When in-plane migration of the substitutional In plus Ni-site vacancy pair along the Σ3 (111)[1-10] symmetric tilt boundary of NiAl with the CsCl structure is calculated with DFT-PBEsol (remark: not checked against measurements), the E_segr vs the same defect in bulk NiAl (<0 = bound) is -1.71 eV.
We ran harmonic transition-state theory on r²SCAN+rVV10//rev-vdW-DF2 on *NH3 + *Br → *NH2 + *HBr on ZrAl3(110) (D0₂₃, Al-terminated) (remark: the same calculation in rev-vdW-DF2 missed its lab check on barriers) and found that its log10(k_f/s⁻¹) at 200 °C, per site at unit coverages is -4.7, its log10(k_f/s⁻¹) at 300 °C, per site at unit coverages is -1.8, its log10(k_f/s⁻¹) at 400 °C, per site at unit coverages is 0.3 and its log10 k_b (s⁻¹ per site, unit coverages) at 300 °C is 7.3.
When an O atom (bonded to 1 In and 2 Ga; 3.94 Å from the defect) at an O vacancy (charge 0; the missing O was bonded to 2 In, 1 Ga and 1 Zn; nearest metals Zn at 1.4 Å, In at 1.8 Å, In at 2.3 Å, Ga at 2.7 Å and Ga at 3.8 Å) in amorphous 2:3:1 indium-gallium-zinc oxide is calculated with DFT-r2SCAN (remark: such values missed their lab check; a learned potential made the glass), the oxygen-17 quadrupolar coupling C_Q is 5.31 MHz and the electric-field-gradient (EFG) asymmetry η is 0.30.
When the Cu monomer on Al(111) with a quarter of the first-layer atoms replaced by Ti is calculated with r²SCAN+rVV10 (remark: this method missed its lab check on metal adatoms; the added element's arrangement is assumed; one such structure, met by chance), the adsorption energy from the isolated gas-phase atom, surface-incorporated or rearranged configuration is -3.205 eV.
When extra O atom at an interstitial site near the amorphous HfO2/amorphous In3GaZn2O8 interface (4.3 Å from interface 2 inside amorphous In3GaZn2O8, coordinated by 1 In + 2 O in the +2 charge state and by 3 In + 1 Zn in the -2 state) is calculated with HISS (remark: one site in one model; not converged with the cell's size; its depth differs with its charge; the same calculation in HSE06 missed its lab check), the thermodynamic charge-state transition energy (+2/0) measured from the valence band top of amorphous In3GaZn2O8 is 1.13 eV.
We ran PBEsol on HSE06 geometries on Se on N's site in β-Si3N4 [P63/m] (charge +2, spin 1/2, on the N site with 3 Si at a mean 1.73 Å, about C3h symmetry, nucleus: Si with 4 N at 1.72 to 1.78 Å, 3.39 Å from the atom with the most spin, mean of 6 alike) (remark: the isotropic part lacks core polarization) and found that its isotropic ²⁹Si hyperfine parameter A_iso is 5.35 MHz and its ²⁹Si dipolar hyperfine coupling T (A∥ = a_iso + 2T) is -0.46 MHz.
We ran RPBE on r²SCAN geometries on Ir diffusion by exchange with a vacancy in tetragonal titanium nitride Ti2N [P42/mnm, #136] (substitutional on the Ti site, paired with V_Ti) (remark: not checked against measurements; activation energies built on it missed their lab check) and found that its migration energy in the (001) plane is 2.17 eV, its upper-bound activation energy for migration in three dimensions is 2.20 eV and its highest saddle-point energy for solute jumps, relative to the most stable solute–vacancy pair is 2.00 eV.
We ran r²SCAN molecular dynamics on the recoil ejection of Mo from the surface of half-monolayer O on Mo(110), (2×1) structure with O in threefold-coordinated hollow sites (outward normal kick, Mo site with 10 Mo-Mo and 2 Mo-O bonds to the surface, 1.12 Å down from the uppermost atom, 1.12 nm² surface cell at 0 K) (remark: this method missed its lab check on differences between elements' cohesive energies; it probably has to squeeze past another atom) and found that its recoil energy threshold is 11.6 eV and its threshold recoil energy normalized to the frozen-atom removal energy is 1.27.
We ran RPBE//rev-vdW-DF2 on SiH3Cl* → SiH2Cl* + H* on Si-terminated C54-TiSi2(111) with preadsorbed CH3CH(CH3)O at 4.4 nm⁻² (surface cell area 1.36 nm²) (remark: the surface itself rearranges; the layer rearranges into a lower form than its reference; an adsorbed state may be short-lived; the layer has a lower arrangement that the search missed; counts from the reactant's rearranged layer; the top may be too high, as its layer is in a higher form than the reactant's; the search may have missed a lower arrangement of the layer) and found that its E_TS − E_IS, with the adsorbed reactant as initial state is 1.54 eV.
When the gas-phase dissociation As(NEtMe)2(OH) → As(NEtMe)2 + OH is calculated with ωB97M-V//ωB97X-D3(BJ) (remark: not checked against measurements), the bond dissociation energy at 0 K is 3.67 eV.
When a Ta–Mg defect pair (TaHf–MgHf) in ferroelectric orthorhombic HfO2 (charge 0, spin 1/2, about C1 symmetry, nucleus: Hf with 7 O at 2.01 to 2.24 Å, 2.24 Å from the atom with the most spin) is calculated with DFT-HSE06 (remark: this charge is never the stable one; the electron may be partly the host's own; the isotropic part lacks core polarization), the smallest-magnitude principal value of the ¹⁷⁷Hf hyperfine tensor is -14.5 MHz, the ¹⁷⁷Hf A-tensor eigenvalue of intermediate magnitude is -15.4 MHz and the ¹⁷⁷Hf HFC principal value A_ii (greatest in magnitude) is -17.1 MHz.
When an O atom (bonded to 1 Ga and 3 Zn; 2.99 Å from the defect) at interstitial H (charge -1; as H on metal; nearest metals Zn at 1.6 Å, Zn at 1.8 Å, Ga at 3.1 Å, Ga at 3.2 Å and Zn at 3.3 Å) in amorphous Ga-Zn-O with Ga:Zn = 1:1 is calculated with DFT-r2SCAN (remark: such values missed their lab check; a learned potential made the glass; usually not the lowest form at this charge), the oxygen-17 quadrupolar coupling C_Q is 2.40 MHz and the electric-field-gradient (EFG) asymmetry η is 0.86.
We ran DFT-PBEsol on the band of the O-C stretch of CH3 bonded to O (the 3rd highest in wavenumber of 3 such; one mode per cell) at the reacting site before the step O-Hf(OMe)3* + H2S → O-Hf(OMe)2(SH)* + MeOH (earlier: Hf(OMe)4 monomer binds at O-H and loses OMe as MeOH) on α-cristobalite SiO2(101) with 4.9 single silanols per nm² (1.6 nm² cell) (remark: such values missed their lab check in r2SCAN+rVV10) and found that its vibrational frequency in the harmonic approximation is 1067 cm⁻¹.
We ran r²SCAN with a full core hole on an O atom (neighbours Zn at 1.96 Å (which has 5 O), Zn at 1.99 Å (4 O), Zn at 2.00 Å (4 O), In at 2.21 Å (6 O)) in amorphous InGaZnO4 cooled from the melt at 3 K/ps (quenched structure 6, no defects, broadening of 1 eV, energy axis shifted so the ZnO peak matches experiment) (remark: such values missed their lab check; a learned potential made the glass) and found that its O K-edge onset energy (σ = 0.25 Mb) is 531.75 eV, its spectral centroid E_c of the oxygen K-edge absorption in the range 528 to 548 eV is 538.60 eV, its E_peak (O K-edge XAS, peak 1 of 3) is 533.9 eV, its O K-edge absorption peak energy (2nd of 3 peaks) is 537.4 eV and its hν at O K-edge XAS peak 3 of 3 is 539.5 eV.
We ran DFT-r2SCAN on Li on In's site in InAl3As4 [P-43m] (an ordered alloy) and found that its QTAIM charge of the Li atom with the defect in the -1 charge state is 0.86 e and its QTAIM charge of the Li atom with the defect in the -2 charge state is 0.85 e.
We ran r²SCAN+rVV10 on (001)-oriented polar orthorhombic Hf0.5Zr0.5O2 (space group Pca2_1) between short-circuited (110)-oriented molybdenum electrodes (8 cation planes thick, ordered alloy, bcc Mo strained to fit the film, abrupt single-domain model, polarization counted from cubic fluorite, with 1/2 O added and 1/2 H added for each outermost cation at its top interface, at the top electrode) (remark: this method missed its lab check; includes any change in the interface's bonding) and found that its Δφ_Bn on switching P from pointing toward the electrode to pointing away from it is 0.25 eV and its effective interfacial screening length is 0.021 Å.